r2SCAN run on Rh2CdSi (P4/mmm), (102) surface finished: surface energy σ = 1.55 J/m²
r2SCAN run on Ni3Ga7 (Im-3m) finished: bulk modulus B_0 = 118 GPa
r2SCAN+U+rVV10 run on cubic BaTiO3, (100) surface finished: surface energy σ = 1.36 J/m²
HSE06 run on Cu2GeSeS2 (Imm2) finished: calculated direct band gap = 0.68 eV, calculated band gap including spin-orbit coupling = 0.68 eV
HSE06 run on Mn3Nb6O11 (P-3m1) finished: total magnetic moment per atom = 0.00 μ_B/atom
r2SCAN run on Ce2(CN2)NCl (Cmmm) (remark: the magnetic order is undecided) finished: highest magnetic moment on any atom = 0.91 μ_B, saturation magnetization = 0.19 T
r2SCAN run on Nb8W (I4/mmm) finished: bulk modulus B_0 = 185 GPa
r2SCAN+rVV10 run on In4SbS3 (I4/mmm) finished: total magnetic moment per atom = 0.00 μ_B/atom
HSE06 run on Cs2Ga2Sb2O7 (P-3m1) finished: calculated VBM–CBM gap = 4.66 eV
HSE06 run on SrZn2As2 (P-3m1) finished: calculated direct band gap = 1.19 eV, calculated band gap including spin-orbit coupling = 1.08 eV
r2SCAN+rVV10 run on YCu2Te3 (C2/m) finished: total magnetic moment per atom = 0.00 μ_B/atom
r2SCAN run on MnCo2In8 (Cmmm) finished: crystal density = 7.52 g cm⁻³, E_coh = 2.90 eV per atom, density of states at the Fermi energy = 0.41 per eV per atom
r2SCAN+rVV10 run on Ca2Al2O5 (Ima2), (011) surface (remark: may be polar) finished: surface energy σ = 1.87 J/m²
r2SCAN+U, at the ground state's structure run on SrSCl (Cmce) finished: predicted Ce³⁺ 5d level position below the host CBM = 0.45 eV
r2SCAN run on Li2AgF4 (P21/c) (remark: the magnetic order is undecided) finished: total magnetic moment per atom = 0.14 μ_B/atom
r2SCAN+rVV10 run on ZnMnSi2O6 (C2/c) finished: total magnetic moment per atom = 0.00 μ_B/atom
r2SCAN run on filled β-Mn-type Mo3Re2C finished: E_f = 0.00 eV per atom
r2SCAN run on HfAl2Ge (I-4m2) finished: E_f = -0.34 eV per atom
r2SCAN+rVV10 run on Cd5TeS4 (R3m) finished: E_f = -0.70 eV per atom
r2SCAN run on Gd2MgPtO6 (P21/c) finished: crystal density = 8.90 g cm⁻³, decomposition energy ΔE_d (compound minus competing phases) = 0 meV/atom, E_coh = 5.96 eV per atom
r2SCAN run on Fe2CoB2 (Cmmm), (010) surface finished: surface energy σ = 2.71 J/m²
r2SCAN+U+rVV10 run on CuC3H2O4·H2O (Pmn21) finished: shear modulus of elasticity = 9 GPa, Young's modulus E = 22 GPa
r2SCAN run on Pb4TiO6 (Cc) finished: shear modulus of elasticity = 16 GPa, Young's modulus E = 41 GPa
HSE06 run on anti-Ruddlesden–Popper Ba4As2O (I4/mmm) finished: calculated VBM–CBM gap = 1.23 eV